Calculated properties

TiCoCuAl (Pmmm), on the lattice of TiCoPtAl
functional: DFT-PBE
magnetic moment: 0.00 μB/atom